First-principles data

tetragonal TaCs2SI5 [I4mm] by r²SCAN (remark: doubtful) -> mean electron mass 1.01 m_e
rhombohedral Sr2CaBr6 [R-3m] by LDA -> mean electron mass 0.68 m_e
AgMg2InO4 [I-42m] by r²SCAN -> mean electron mass 0.26 m_e
orthorhombic Tl2SCl6 [Immm] by PBEsol -> mean electron mass 0.51 m_e